Simulation summary

* methylated amorphous SiO2 with 2.8 Si-CH3/nm² and 1.4 OH/nm² (model of SiOCH), reaction [C4H9O3P]H* + Ru(EtCp)2 → [C4H9O3P]Ru(EtCp)* + EtCpH (Ru(EtCp)2 = bis(ethylcyclopentadienyl)ruthenium) at a full inhibitor layer of butylphosphonic acid (bound by BuPO3H2 + OH* → PC4H10O3* + H2O; 0.7 per nm²), supercell area 1.45 nm², p_gas = 10 Pa: transition-state theory on rev-vdW-DF2//r2SCAN+rVV10 (remark: not checked against measurements; one patch of a glass that a learned potential made; the slab may have a lower form; with estimated vibrations) log10 of the net rate per site in s⁻¹ at 150 °C, for this reaction in the absence of competing ones -14.1, log10 of the net rate per site in s⁻¹ at 250 °C, for this reaction in the absence of competing ones -11.5, log10 of the net rate per site in s⁻¹ at 350 °C, for this reaction in the absence of competing ones -9.8
* a-TiO2 with an OH site density of 4.1 sites/nm², reaction [C5H5N]H* + Ru(EtCp)2 → [C5H5N]Ru(EtCp)* + EtCpH (Ru(EtCp)2 = bis(ethylcyclopentadienyl)ruthenium) at a full inhibitor layer of pyridine (bound by pyridine + H* → C5H6N*; 1.4 per nm²), less one molecule per cell,, supercell area 1.46 nm², p_gas = 10 Pa: transition-state theory on HSE06-D3(BJ)//r2SCAN+rVV10 (remark: not checked against measurements; one patch of a glass that a learned potential made; with estimated vibrations) log10 of the net rate per site in s⁻¹ at 150 °C, for this reaction in the absence of competing ones -15.4, log10 of the net rate per site in s⁻¹ at 250 °C, for this reaction in the absence of competing ones -12.7, log10 of the net rate per site in s⁻¹ at 350 °C, for this reaction in the absence of competing ones -10.9
* Ru(0001) (clean surface), reaction HfCl4 → HfCl3* + Cl* at a full inhibitor layer of 1,2,4-triazole (bound by triazole → C2H3N3*; 3.8 per nm²), supercell area 1.57 nm², p_gas = 10 Pa: transition-state theory on optB88-vdW//r2SCAN+rVV10 (remark: not checked against measurements; an unconfirmed saddle; the inhibitors move aside, over an unknown barrier; the product can fall back, so it assumes a further step that takes 1 s; with estimated vibrations) log10 of the net rate per site in s⁻¹ at 150 °C, for this reaction in the absence of competing ones -3.4, log10 of the net rate per site in s⁻¹ at 250 °C, for this reaction in the absence of competing ones -2.6, log10 of the net rate per site in s⁻¹ at 350 °C, for this reaction in the absence of competing ones -2.1
* a-HfO2 with an OH site density of 6.7 sites/nm², reaction MoO2Cl2 → MoO2Cl* + Cl* at a full inhibitor layer of 3-hexyne (bound by hexyne + H* → C6H11*; 2.5 per nm²), supercell area 1.19 nm², p_gas = 10 Pa: transition-state theory on HSE06-D3(BJ)//r2SCAN+rVV10 (remark: not checked against measurements; from a constrained structure, not a true saddle; one patch of a glass that a learned potential made; the product can fall back, so it assumes a further step that takes 1 s; the true top may be higher; with estimated vibrations) log10 of the net rate per site in s⁻¹ at 250 °C, for this reaction in the absence of competing ones -6.8, log10 of the net rate per site in s⁻¹ at 400 °C, for this reaction in the absence of competing ones -8.3, log10 of the net rate per site in s⁻¹ at 550 °C, for this reaction in the absence of competing ones -9.3
* Mo(110) (clean surface), reaction SiMe3(NMe2) → SiC4H12N* + CH3* (SiMe3(NMe2) = (dimethylamino)trimethylsilane), supercell area 1.12 nm², p_gas = 10 Pa: transition-state theory on optB88-vdW//r2SCAN+rVV10 (remark: r2SCAN+rVV10 missed its lab check on sticking probabilities; the product can fall back, so it assumes a further step that takes 1 s; with estimated vibrations) log10 of the net rate per site in s⁻¹ at 150 °C, for this reaction in the absence of competing ones 3.1, log10 of the net rate per site in s⁻¹ at 250 °C, for this reaction in the absence of competing ones 1.8, log10 of the net rate per site in s⁻¹ at 350 °C, for this reaction in the absence of competing ones -0.5, log10 of the net rate per site in s⁻¹ at 450 °C, for this reaction in the absence of competing ones -2.6
* a-Al2O3 with an OH site density of 7.2 sites/nm², reaction O-H* + MoCl5 → O-MoCl4* + HCl at a full inhibitor layer of methanesulfonic acid (bound by MeSO3H + OH* → CH3SO3* + H2O; 3.6 per nm²), less one molecule per cell,, supercell area 1.11 nm², p_gas = 10 Pa: transition-state theory on optB88-vdW//r2SCAN+rVV10 (remark: not checked against measurements; one patch of a glass that a learned potential made; the slab has a lower form; with estimated vibrations) log10 of the net rate per site in s⁻¹ at 250 °C, for this reaction in the absence of competing ones 4.0, log10 of the net rate per site in s⁻¹ at 400 °C, for this reaction in the absence of competing ones 3.3, log10 of the net rate per site in s⁻¹ at 550 °C, for this reaction in the absence of competing ones 2.7
* native oxide of molybdenum, modeled as amorphous MoO3 with 4.1 OH per nm², reaction O-H* + HfCp2Cl2 → O-Hf(C5H5)Cl2* + CpH (HfCp2Cl2 = dichlorobis(cyclopentadienyl)hafnium), supercell area 1.46 nm², p_gas = 10 Pa: transition-state theory on HSE06-D3(BJ)//r2SCAN+rVV10 (remark: r2SCAN+rVV10 missed its lab check on sticking probabilities; an upper limit; from a constrained structure, not a true saddle; includes a surface proton's move; one patch of a glass that a learned potential made; with estimated vibrations) log10 of the net rate per site in s⁻¹ at 150 °C, for this reaction in the absence of competing ones -8.1, log10 of the net rate per site in s⁻¹ at 250 °C, for this reaction in the absence of competing ones -6.8, log10 of the net rate per site in s⁻¹ at 350 °C, for this reaction in the absence of competing ones -6.0, log10 of the net rate per site in s⁻¹ at 450 °C, for this reaction in the absence of competing ones -5.3
* W(110) (clean surface), reaction Hf(NO3)4 → HfN4O12* (with its ring open) at a full inhibitor layer of butanethiol (bound by BuSH → C4H9* + S* + ½ H2; 2.7 per nm²), supercell area 1.48 nm², p_gas = 10 Pa: transition-state theory on r2SCAN+rVV10 (remark: not checked against measurements; a product has no bond to the surface, and might desorb; an upper limit; other bonds change too; the adsorbed precursor is ionized, so this holds only at about one per cell; with estimated vibrations) log10 of the net rate per site in s⁻¹ at 150 °C, for this reaction in the absence of competing ones 4.1, log10 of the net rate per site in s⁻¹ at 250 °C, for this reaction in the absence of competing ones 4.0, log10 of the net rate per site in s⁻¹ at 350 °C, for this reaction in the absence of competing ones 4.0
* a-Si2N2O (NH2: 1.7 nm⁻², OH: 3.4 nm⁻², NH: 3.4 nm⁻²), reaction O-H* + Ge2H6 → O-GeH3* + GeH4, supercell area 1.18 nm², p_gas = 10 Pa: transition-state theory on HSE06-D3(BJ)//r2SCAN+rVV10 (remark: r2SCAN+rVV10 missed its lab check on sticking probabilities; a lower path may exist; its edge-sharing tetrahedra may be unusually reactive; one patch of a glass that a learned potential made; the saddle may be that of another motion; the slab has a lower form; with estimated vibrations) log10 of the net rate per site in s⁻¹ at 150 °C, for this reaction in the absence of competing ones -14.9, log10 of the net rate per site in s⁻¹ at 250 °C, for this reaction in the absence of competing ones -12.1, log10 of the net rate per site in s⁻¹ at 350 °C, for this reaction in the absence of competing ones -10.2, log10 of the net rate per site in s⁻¹ at 450 °C, for this reaction in the absence of competing ones -8.8
* a-Ta2O5 with an OH site density of 4.7 sites/nm², reaction Ru(tmm)(CO)3 → Ru(tmm)(CO)2* + CO (Ru(tmm)(CO)3 = tricarbonyl(trimethylenemethane)ruthenium) at a full inhibitor layer of butanethiol (bound by BuSH + OH* → C4H9S* + H2O; 3.1 per nm²), supercell area 1.27 nm², p_gas = 10 Pa: transition-state theory on optB88-vdW//r2SCAN+rVV10 (remark: not checked against measurements; from a constrained structure, not a true saddle; one patch of a glass that a learned potential made; the slab has a lower form; with estimated vibrations) log10 of the net rate per site in s⁻¹ at 150 °C, for this reaction in the absence of competing ones -12.0, log10 of the net rate per site in s⁻¹ at 250 °C, for this reaction in the absence of competing ones -9.9, log10 of the net rate per site in s⁻¹ at 350 °C, for this reaction in the absence of competing ones -8.4
* amorphous Si3N4 with 4.3 NH2 and 4.3 NH per nm², reaction WCl5 → WCl5* (in which the surface's Si-N bond parts), 1.16 nm² cell, gas at 10 Pa: transition-state theory on r2SCAN+rVV10 (remark: this method missed its lab check on sticking probabilities; includes a surface proton's move; its edge-sharing tetrahedra may be unusually reactive; one patch of a glass that a learned potential made; the product can fall back, so it assumes a further step that takes 1 s; the slab has a lower form; with estimated vibrations) log10 of the net rate per site in s⁻¹ at 150 °C, for this reaction in the absence of competing ones -6.8, log10 of the net rate per site in s⁻¹ at 250 °C, for this reaction in the absence of competing ones -5.5, log10 of the net rate per site in s⁻¹ at 350 °C, for this reaction in the absence of competing ones -4.7, log10 of the net rate per site in s⁻¹ at 450 °C, for this reaction in the absence of competing ones -4.2
* bare Cu(111), reaction [C5H4N]* + Ru(dmbd)(CO)3 → [C5H4N]Ru(dmbd)(CO)2* + CO (Ru(dmbd)(CO)3 = tricarbonyl(2,3-dimethylbutadiene)ruthenium) at a full inhibitor layer of pyridine (bound by pyridine → C5H4N* + ½ H2; 4.7 per nm²), 1.48 nm² cell, gas at 10 Pa: transition-state theory on r2SCAN+rVV10 (remark: not checked against measurements; from a constrained structure, not a true saddle; the final products' energy is unknown; with estimated vibrations) log10 of the net rate per site in s⁻¹ at 150 °C, for this reaction in the absence of competing ones -35.9, log10 of the net rate per site in s⁻¹ at 250 °C, for this reaction in the absence of competing ones -29.7, log10 of the net rate per site in s⁻¹ at 350 °C, for this reaction in the absence of competing ones -25.5
* bare C54-phase TiSi2(001), reaction MoCl5 → MoCl4* + Cl* at a full inhibitor layer of (dimethylamino)trimethylsilane (bound by SiMe3(NMe2) → SiC3H9* + C2H6N*; 1.3 per nm²), supercell area 1.57 nm², p_gas = 10 Pa: transition-state theory on optB88-vdW//r2SCAN+rVV10 (remark: not checked against measurements; from a constrained structure, not a true saddle; other bonds change too; the product can fall back, so it assumes a further step that takes 1 s; the slab has a lower form; with estimated vibrations) log10 of the net rate per site in s⁻¹ at 250 °C, for this reaction in the absence of competing ones -1.6, log10 of the net rate per site in s⁻¹ at 400 °C, for this reaction in the absence of competing ones -0.9, log10 of the net rate per site in s⁻¹ at 550 °C, for this reaction in the absence of competing ones -0.3
* (110)-oriented silicon terminated with one hydrogen per topmost surface atom, reaction PCl3 → PCl2* + Cl* (opening one of the surface's Si-Si bonds), supercell area 1.25 nm², p_gas = 10 Pa: transition-state theory on optB88-vdW//r2SCAN+rVV10 (remark: r2SCAN+rVV10 missed its lab check on sticking probabilities; the product can fall back, so it assumes a further step that takes 1 s; with estimated vibrations) log10 of the net rate per site in s⁻¹ at 150 °C, for this reaction in the absence of competing ones -20.6, log10 of the net rate per site in s⁻¹ at 250 °C, for this reaction in the absence of competing ones -16.7, log10 of the net rate per site in s⁻¹ at 350 °C, for this reaction in the absence of competing ones -14.4, log10 of the net rate per site in s⁻¹ at 450 °C, for this reaction in the absence of competing ones -14.0
* TiN(111) with a full monolayer of O at the next-layer N lattice sites and 1/3 ML H bonded to O, reaction O-H* + MoO2Cl2 → O-MoO2Cl* + HCl at a full inhibitor layer of trimethoxy(propyl)silane (bound by Si(nPr)(OMe)3 + H* → SiC5H13O2* + CH4O; 1.8 per nm²), less one molecule per cell,, supercell area 1.62 nm², p_gas = 10 Pa: transition-state theory on optB88-vdW//r2SCAN+rVV10 (remark: not checked against measurements; from a constrained structure, not a true saddle; the products lie above the transition state; with estimated vibrations) log10 of the net rate per site in s⁻¹ at 250 °C, for this reaction in the absence of competing ones 4.2, log10 of the net rate per site in s⁻¹ at 400 °C, for this reaction in the absence of competing ones 4.1, log10 of the net rate per site in s⁻¹ at 550 °C, for this reaction in the absence of competing ones 3.7
* model ruthenium native oxide, disordered RuO2 on Ru(0001), OH density 3.8 per nm², reaction HfCl4 → HfCl3* + Cl* at a full inhibitor layer of bis(dimethylamino)dimethylsilane (bound by SiMe2(NMe2)2 + H* → SiC4H12N* + C2H7N; 1.9 per nm²), less one molecule per cell,, supercell area 1.57 nm², p_gas = 10 Pa: transition-state theory on r2SCAN+rVV10 (remark: not checked against measurements; one patch of a glass that a learned potential made; with estimated vibrations) log10 of the net rate per site in s⁻¹ at 150 °C, for this reaction in the absence of competing ones 4.2, log10 of the net rate per site in s⁻¹ at 250 °C, for this reaction in the absence of competing ones 4.1, log10 of the net rate per site in s⁻¹ at 350 °C, for this reaction in the absence of competing ones 4.1